Calculated properties

RPBE gives grain boundary diffusion of Ge along the Σ5 (210)[001] symmetric tilt grain boundary in fcc Al (remark: the same calculation in r2SCAN missed its lab check) a vacancy-mediated migration barrier of substitutional Ge on Al sites along [001], as an Ge–vacancy pair of 0.40 eV, a vacancy-mediated migration barrier of substitutional Ge on Al sites along [1-20], as an Ge–vacancy pair of 0.48 eV, a Ge interstitial/interstitialcy migration energy, [001] direction of 0.30 eV and a Ge interstitial/interstitialcy migration energy, [1-20] direction of 0.61 eV.